Within PBEsol on rescaled r²SCAN geometries, an extra F atom in amorphous TaC (mean over cells, most stable site half filled in equilibrium with ideal F2 gas) (remark: not checked against measurements; the glass itself settled at a site, which makes this unsure; a most stable site has a host atom moved to another place, and a lower one may have been missed; a site's energy may be too low, if the glass itself settled; a learned potential made the glass) is found to have a base-10 logarithm of the gas pressure in bar at 25 °C of -122.6, a base-10 logarithm of the gas pressure in bar at 100 °C of -96.2 and a base-10 logarithm of the gas pressure in bar at 400 °C of -49.7. one additional O atom incorporated in an amorphous Ru$_{80}$P$_{20}$ matrix (mean over cells, most stable site half filled in equilibrium with ideal triplet O2 gas) was studied in r2SCAN (remark: not checked against measurements; a most stable site has a host atom moved to another place, and a lower one may have been missed; a learned potential made the glass), where its base-10 logarithm of the gas pressure in bar at 25 °C equals -13.8, its base-10 logarithm of the gas pressure in bar at 100 °C equals -9.0 and its base-10 logarithm of the gas pressure in bar at 400 °C equals -0.7. one additional O atom incorporated in an amorphous TiSi matrix (mean over cells, most stable site half filled in equilibrium with ideal triplet O2 gas) was studied in RPBE on rescaled r²SCAN geometries (remark: not checked against measurements; a site's energy may be too low, if the glass itself settled; a most stable site has a host atom moved to another place, and a lower one may have been missed; a learned potential made the glass), where its base-10 logarithm of the gas pressure in bar at 25 °C equals -105.2, its base-10 logarithm of the gas pressure in bar at 100 °C equals -82.2 and its base-10 logarithm of the gas pressure in bar at 400 °C equals -41.4.